MoCo2Pt (I-4m2, #119), (100)-oriented surface, 5.5 Å film by BLYP (remark: doubtful: it includes the strain energy of another functional's geometry) -> surface energy 2.25 J m⁻²
Ca2CuAl3 (P63/mmc, #194), (10-10)-oriented surface, 14.5 Å film by r²SCAN -> surface energy 0.91 J m⁻²
ErSeO3Cl (Pnma, #62), (010)-oriented surface, 10.4 Å film by PBEsol -> surface energy 0.37 J m⁻²
Nb4V2Mo3 (P-3m1, #164), (11-20)-oriented surface, 4.5 Å film by PBEsol -> surface energy 2.71 J m⁻²
Ta4CoP (P4/mcc, #124), (101)-oriented surface, 5.7 Å film by r²SCAN -> surface energy 2.69 J m⁻²
In6PSb5 (C2), (100) surface, 20.4 Å film by r²SCAN -> surface energy 0.44 J m⁻²
AuAg5 (P4/mmm), (110) surface, 8.1 Å film by r2SCAN+D3(BJ)+SOC (remark: doubtful: it includes the strain energy of another functional's geometry) -> surface energy 1.42 J m⁻²
HfZrSn (Pnma, #62), (100)-oriented surface, 11.7 Å film by optB88-vdW (remark: doubtful: it includes the strain energy of another functional's geometry) -> surface energy 1.68 J m⁻²